Computed values

tetragonal Ru2Sc3Mg (space group P4/mmm) by hybrid DFT (HSE06) => density of states N(E) averaged over approximately E_F ± 0.2 eV 0.584 states/eV per atom
CoNiSi2 (space group P4mm), on the lattice of PtNiSi2 by AM05 => density of states N(E) averaged over approximately E_F ± 0.2 eV 0.640 states/eV per atom, mean carrier speed at the Fermi energy 2.623 10⁵ m/s, electron spin polarization in an energy window around E_F -24.25 %, highest spin magnetic moment among all atomic sites 0.121 μ_B